Simulation summary

DFT-r2SCAN run on La2CuP2O (C2/m), temp. 600 K finished: percentage ratio of third-order to harmonic forces under classical thermal sampling = 25, 100 × τ_4ph⁻¹/τ_total⁻¹ for heat-carrying modes = 8, percentage of lattice thermal conductivity from wave-like tunnelling = 9